DFT results

According to r2SCAN, SnPdEu (Pnma, orthorhombic) has a nearest neighbours (Pd–Sn) of 2.74 Å and a nearest neighbours (Eu–Pd) of 3.09 Å.

At the r2SCAN level, ZnAg₆Mg (P4/mmm, tetragonal) shows a resistivity times mean free path along worst axis of 10.0 ×10⁻¹⁶ Ω m².